Simulation summary

## a CuInP2S6-type monolayer of CuAlP2S6, uniform polarization reversal at fixed lattice
HSE06 on r2SCAN+rVV10 geometries results
remark: not checked against measurements; not at this method's own saddle
barrier to ferroelectric switching: 146.66 meV per 10-atom cell